Simulation summary

PbBiO2Cl (space group Cmcm), (110) surface, 15.3 Å film by LAK => electron affinity (EA) 2.66 eV